When cubic LiCaHfNbO6 [F-43m] is calculated with HSE06@PBE, the calculated band gap Eg is 4.46 eV.
We ran PBEsol on rhombohedral TlSbO3 [R-3] (at the lattice parameters of KSbO3) and found that its calculated band gap Eg is 1.48 eV.
We ran PBE on trigonal W2MoO9 [P-3m1] ((0001) plane strained biaxially by +3.6%) and found that its calculated band gap Eg is 0.26 eV.
When tetragonal Mg2CdSbCl3 [P4/mmm] is calculated with PBE, the calculated band gap Eg is 0.00 eV.
We ran HSE06 on cubic RbI [Fm-3m] (at the lattice parameters of RbBr) and found that its calculated band gap Eg is 5.10 eV. Experimentally, unstrained RbI (rocksalt, Fm-3m) has a band gap of 6.1 eV.
When cubic FeNi2O4 [Fd-3m] ((001) plane strained biaxially by -2.25%) is calculated with MS2 (remark: doubtful), the calculated band gap Eg is 0.00 eV.
When trigonal YAl3N4 [P3m1] is calculated with GW (G₀W₀@PBEsol), the calculated band gap Eg is 3.32 eV.
When orthorhombic WMo2N3 [Cmc2_1] (pressurized to 10 GPa) is calculated with WC, the calculated band gap Eg is 0.00 eV.